At the rev-vdW-DF2 level, the reaction RuH2(PF3)4(g) + Al(CH3)3(g) + 1/2 H2(g) → RuAl(s) + 4 PF3(g) + 3 CH4(g) (remark: this method missed its lab check, putting depositions too far uphill) shows a reaction energy from total electronic energies of -1.14 eV, a Gibbs free energy change at 200 °C for gaseous reactants and products each at 1 bar of -4.04 eV, a Gibbs free energy change at 300 °C for gaseous reactants and products each at 1 bar of -4.64 eV and a Gibbs free energy change at 400 °C for gaseous reactants and products each at 1 bar of -5.21 eV.
At the PBEsol on r²SCAN geometries level, the γ-line for a rigid shift of 1/3[-12-10] on the (10-10) plane of Ru (P63/mmc, #194) (3% compressive strain normal to the plane, including the work done against the constant normal stress) (remark: not checked against measurements) shows a γ_us (normal relaxation only) of 1663 mJ/m².
At the r²SCAN+rVV10 level, a Sn atom (in Cl3H2HfO3Sn; bonded to 3 O, and to 2 O of the surface) of the adsorbed product of the step Sn-O-H* + HfCl4 → Sn-O-HfCl3* + HCl (earlier: SnCl4 binds at O-H and loses Cl as HCl, then H2O replaces the grafted group's Cl with OH, releasing HCl (three times)) on α-cristobalite SiO2(101) slab with single (Q3) silanols at a coverage of 4.9 nm⁻² (surface concentration Γ = 0.61 nm⁻²) (remark: the product may have lower forms) shows a distance from Sn to its nearest bonded O neighbour of 1.95 Å, a Sn-O bond length (max) of 2.08 Å, a minimum Sn–O bond distance to the substrate of 1.93 Å, a d_max(Sn–O_surf) of 2.26 Å and a height relative to the topmost heavy atom of the surface before adsorption of 1.0 Å.
At the ωB97M-V/SMD//B3LYP-D4 level, the aqueous cleavage of the Si-Si bond of SiH(SiH3)2-SiH3 (a cluster model of silicon) by acid hydrolysis with H3O⁺ (3 further explicit waters, etchant at 1 mol/L, direct path with no adduct) (remark: this method missed its lab check; the change with temperature is unreliable; probably too high, as the hydronium must stay beside the bond) shows a Δ‡G at 80 °C (greatest increase from the reactants or any preceding local minimum) of 201.5 kJ mol⁻¹, a log10 of the Eyring rate constant per bond (s⁻¹) at 80 °C and 1 M etchant of -16.9, a Δ‡G at 160 °C (greatest increase from the reactants or any preceding local minimum) of 217.4 kJ mol⁻¹ and a log10 of the Eyring rate constant per bond (s⁻¹) at 160 °C and 1 M etchant of -13.3.
At the HSE06 hybrid DFT level, near-interface oxygen vacancy in a-Al2O3/a-InGaZn4O7 (interface 2, depth 2.6 Å into a-InGaZn4O7, 3 indium neighbors) (remark: one site in one model; a metastable level; the glass itself may hold the carrier; not converged with the cell's size; a lower structure may be missing; this method missed its lab check; includes rebonding) shows a vertical transition level relative to the a-InGaZn4O7 valence band maximum, q = +1 → +2 of 1.57 eV, a structural relaxation energy after vertical charging, q = +1 to q = +2 of 0.83 eV and a ΔQ (+2/+1) of 4.8 amu^½ Å.
At the DD-PBE0 on HSE06 geometries level, the C_i–P_Si pair in 4H-SiC (P63mc, #186) (4H polytype, charge 0, spin 1/2, on the hexagonal site of Si, about Cs symmetry, nucleus: C with 4 Si at 1.85 to 1.89 Å, 3.76 Å from the atom with the most spin, mean of 2 alike) shows an A_iso(¹³C) of 22.5 MHz, a b(¹³C) (where A∥ = a + 2b) of 2.22 MHz and a spin density integrated over the atom's Voronoi cell of 0.023 electrons.
At the scalar-relativistic LDA level, a single gas-phase pair of neutral B and Cs atoms (lowest electronic state found, relative to the separated-atom limit) (remark: not checked against measurements) shows an interaction energy at a separation of 1.2 Å of 28.63 eV, an interaction energy at a separation of 1.3 Å of 18.77 eV, an interaction energy at a separation of 1.4 Å of 12.25 eV, an interaction energy at a separation of 1.5 Å of 7.941 eV, an interaction energy at a separation of 1.6 Å of 5.050 eV and an interaction energy at a separation of 1.8 Å of 1.668 eV.
At the r²SCAN-D4//ωB97X-D3(BJ) level, dissociative electron attachment to gas-phase Ta(SiCl3)Cl4 forming SiCl3⁻ and TaCl4 (remark: not checked against measurements) shows a thermochemical reaction threshold ΔE(0 K) of -0.83 eV.
According to DFT (PBEsol), Gd-doped polar orthorhombic Hf0.5Zr0.5O2 (Pca2₁) with Gd on 6.25% of cation sites and charge-compensating vacancies on 1.56% of O sites ((111) thin film, in-plane biaxial strain +1%, one Hf15Zr15Gd2O63 quasirandom supercell, homogeneous ferroelectric switching along the polar/spacer layer-exchange path) (remark: the same calculation in r2SCAN+rVV10 missed its lab check; real films switch at far lower fields) has an E_c (intrinsic, max. path slope, forward) of 9.5 MV/cm and an intrinsic coercive field from max. dE/dP along the path, backward switching of 6.1 MV/cm.
At the optB88-vdW//r²SCAN+rVV10 level, a full inhibitor layer of methanethiol (bound by MeSH + OH* → CH3S* + H2O) on amorphous Al2O3 with 7.2 OH per nm² (1.11 nm² cell, 4.5 molecules per nm²) (remark: r2SCAN+rVV10 missed its lab check on layers' densities and losses; one patch of a glass that a learned potential made; the full layer is unfavourable at 200 °C and 100 Pa; the slab has a lower form) shows an average energy change of the reaction per molecule of 0.21 eV and a reaction energy for returning the most weakly bound molecule to the layer of 0.19 eV.
At the PBE0-D3(BJ) level, the gas-phase reaction Sn(OiPr)4 + H2S → Sn(OiPr)3(SH) + iPrOH (remark: not checked against measurements) shows an enthalpy of reaction at 298 K of -36.9 kJ mol⁻¹ and an entropy of reaction, ΔS_rxn (T = 298 K, P = 1 bar) of 55 J/(mol K).
At the HSE06 on r²SCAN geometries level, an O atom (bonded to 3 In and 1 Zn at 2.03 to 2.21 Å) in amorphous indium zinc oxide with an atomic In:Zn ratio of 5:1 (defect-free quenched configuration #2) (remark: such values missed their lab check; a learned potential made the glass) shows a ¹⁷O quadrupole coupling constant (C_Q) of -1.76 MHz.
According to RPBE on r²SCAN+rVV10 geometries, tetragonal (P4mm) BaTiO3(001) sandwiched between RuO2-terminated SrRuO3(001) electrodes under short-circuit conditions (17 cation-containing layers, BaO facing the electrodes, film at -2% equibiaxial strain, cubic SrRuO3 perovskite strained into registry with it, atomically abrupt, monodomain) (remark: the same calculation in HSE06 missed its lab check; sensitive to spin; carriers spilled into the film in r2SCAN+rVV10, so barriers and fields reflect a pinned band edge, not the interface) has an electron Schottky barrier height with polarization pointing away from the interface of 1.06 eV, an E_C − E_F at the interface that the polarisation points towards of -0.15 eV, a p-type SBH (polarization away from the interface) of 0.87 eV and a hole Schottky barrier height with polarization pointing toward the interface of 2.08 eV.
At the B2GP-PLYP-D3(BJ)//ωB97X-D3(BJ) level, the gas-phase dissociative electron attachment e⁻ + HfMe(OMe) → Hf(OMe) + CH3⁻ (remark: not checked against measurements) shows a thermochemical reaction threshold ΔE(0 K) of 2.97 eV.
At the B3LYP-D4/C-PCM with no outer waters level, aqueous [ZnF4]²⁻ (tetrahedral, singlet) shows an E_ZPE of 13.7 kJ mol⁻¹, a harmonic frequency of the symmetric zinc–ligand stretching mode of 439 cm^-1 and a number of atoms directly bonded to the zinc atom of 4.
At the r²SCAN-D4//ωB97X-D3(BJ) level, gas-phase negative ion formation via e⁻ + VH2 → VH + H⁻ (remark: not checked against measurements) shows a thermochemical reaction threshold ΔE(0 K) of 1.72 eV.